DFT results

formula	space group	system	theory	remark	Seebeck coefficient S at T = 600 K and doping concentration 1e+18 cm⁻³ [uV/K]	Seebeck coefficient S at T = 600 K and doping concentration 1e+19 cm⁻³ [uV/K]	Seebeck coefficient S at T = 600 K and doping concentration 1e+20 cm⁻³ [uV/K]	Seebeck coefficient S at T = 600 K and doping concentration 1e+21 cm⁻³ [uV/K]
Cs2SiS3	C2/m	holes	HSE06 + spin-orbit coupling	The holes are so heavy that they may hop rather than move in bands, which the calculation assumes	769	570	372	175